First-principles data

Formula  Symmetry  Case  expt.  Theory  Remark  Result
orthorhombic AgCoSi2  #31  -  -  r²SCAN  -  electronic DOS in a window of about ±0.2 eV centered on the Fermi energy 0.403 states/eV per atom
monoclinic WPtSe4  #10  -  -  r²SCAN  -  electronic DOS in a window of about ±0.2 eV centered on the Fermi energy 0.507 states/eV per atom
hexagonal Mn2La2N3Cl3  #187  -  -  RPBE  -  electronic DOS in a window of about ±0.2 eV centered on the Fermi energy 0.180 states/eV per atom; spin polarization near the Fermi level 6.15 %; largest atomic spin magnetic moment 4.372 μB
B2 GaCo  #221  uniaxial [111] strain of -0.8%  -  GGA-PBE  -  electronic DOS in a window of about ±0.2 eV centered on the Fermi energy 0.621 states/eV per atom; average v_F 2.527 10⁵ m/s; E_strain 0.727 meV/atom; uniaxial stress (tension positive) -2.249 GPa
hexagonal HgGeNP  #187  in the HgSiNP lattice  -  rev-vdW-DF2  -  electronic DOS in a window of about ±0.2 eV centered on the Fermi energy 0.979 states/eV per atom
L12 CoNi3  Pm-3m  -  CoNi3 (Fm-3m): ordered moment 1.9 μB (for Co, neutron diffraction)  GGA-PBEsol  -  electronic DOS in a window of about ±0.2 eV centered on the Fermi energy 1.522 states/eV per atom; average v_F 2.323 10⁵ m/s; spin polarization near the Fermi level -79.71 %; largest atomic spin magnetic moment 1.675 μB; energy difference ΔE with respect to the R-3m phase 18.42 meV/atom
trigonal HgMnSSe  #156  -  -  GGA-PBE  doubtful  electronic DOS in a window of about ±0.2 eV centered on the Fermi energy 0.065 states/eV per atom; spin polarization near the Fermi level 23.88 %
rhombohedral SnNi2Sc2Se  #160  in the Sc2Ni2SnTe lattice  -  GGA-PBE  doubtful  electronic DOS in a window of about ±0.2 eV centered on the Fermi energy 0.115 states/eV per atom